{"formula": "monoclinic Mg8S3O5", "sg": "C2", "xc": "DFT (r2SCAN)", "remark": "doubtful: it includes the strain energy of another functional's geometry", "ΔE_mix vs. P42/mnm MgO and P42/mnm MgS [meV atom⁻¹]": 155.4}